At the DFT-PBEsol level, TaAl [P4/mmm, No. 123] (under uniaxial strain of +1% in the [001] direction) (remark: doubtful) shows a near-Fermi-level density of states (DOS, window half-width ≈ 0.2 eV) of 0.347 states/eV per atom.